[PBE0-D3(BJ) on r2SCAN+rVV10 geometries] hydrogenated amorphous SiCN with 21 atomic percent hydrogen (simulated as Si46N32C26H28), one Cl2 molecule (remark: not checked against measurements; the glass is a bond-switching model; for the intact gas, which may also react with the glass; in some cells the gas is partly an ion, which semilocal DFT favours): solution energy at the lowest site (from the free gas, negative if bound, median over 5 cells) = -0.22 eV
[PBEsol ΔSCF on r2SCAN+rVV10 geometries] bare, unpassivated (0001) surface of the α polymorph of Al2O3, Zn atom (bonded to 2 C, and to O and Al of the surface) of intact adsorbed ZnEt2, adsorbed at an areal density of 0.73/nm² (remark: its lab check passed, but had no case like this; its calibration, in a metal, may not carry over; at best metastable, as a reacted form is lower): core-level Zn 2p3/2 binding energy (from the vacuum level of the adsorbate-free surface, calibrated to one measured line) = 1027.60 eV